Calculated properties

1. SrMg<sub>2</sub>Au<sub>2</sub> in I4/mmm: r2SCAN wavelength of the reflectance dip 670 nm, reflectance at the dip 68 %
2. CuMn2O6 in P-31m: r2SCAN+U wavelength of the reflectance dip 460 nm, reflectance at the dip 28 %
3. CuInTe<sub>2</sub> in Pmn2<sub>1</sub>: r2SCAN+rVV10 wavelength of the reflectance dip 550 nm, reflectance at the dip 28 %
4. Co<sub>2</sub>Ni in I4<sub>1</sub>/amd: r2SCAN wavelength of the reflectance dip 520 nm, reflectance at the dip 59 %